DFT results

Within DFT-PBEsol, Cd2SnS2Se in P3m1 is found to have an atomic volume of 22 Å³ per atom.

Within r2SCAN+D3(BJ), ZrTe₂ in R3̄m is found to have an atomic volume of 32 Å³ per atom.